(100) tetragonal rutile VO2 surface, 9.2 Å thick film by GGA-PBE => work function Φ 5.76 eV; vs experiment: VO2 (P21/c): work function = 4.81 eV
Hf4CP4 (space group I4/mmm), (100) surface, 6.8 Å film by GGA-PBE => work function Φ 4.31 eV
MgIn2Sb (space group Cm), (010) surface, 6.2 Å film by GGA-PBEsol => work function Φ 4.10 eV
(110) MgAgAs-type LuAuSn surface, 9.3 Å thick film by GGA-PBE (remark: doubtful) => work function Φ 3.63 eV
(100) orthorhombic CuSe2 surface, 15.0 Å thick film by GGA-PBE => work function Φ 5.00 eV
beta-Sn (space group I41/amd), (110) surface, 4.2 Å film by LDA => work function Φ 4.71 eV; vs experiment: Sn (I41/amd): work function = 4.38 eV (average of many determinations)
WVSe3S, two-dimensional crystal by GGA-PBEsol (remark: doubtful) => work function Φ 5.35 eV
VSnS4 (space group C2/m), sheet, 1 layer by PBE+D3(BJ) => work function Φ 5.96 eV
RhAl, (110) film, about 8 Å thick by GGA-PBE => work function Φ 4.81 eV
YSc2N3 (space group C2/m), (010) surface, 4.9 Å film by GGA-PBE => work function Φ 2.86 eV
(101) tetragonal MoNi surface (space group P4/nmm), 10.9 Å thick film by r²SCAN => work function Φ 4.84 eV
ZrTi3Te4P2, sheet by LDA => work function Φ 5.25 eV